formula  space group  functional  calculated least direct gap [eV]
Br3I2Nb  C2/m  DFT-HSE06  1.93
Sr3Fe2O5(OH)2  I4/mmm  DFT-PBE  0.93
Ba2Se4Si  P21/m  DFT-HSE06  3.26
HgO  Cmcm  DFT-HSE06  3.03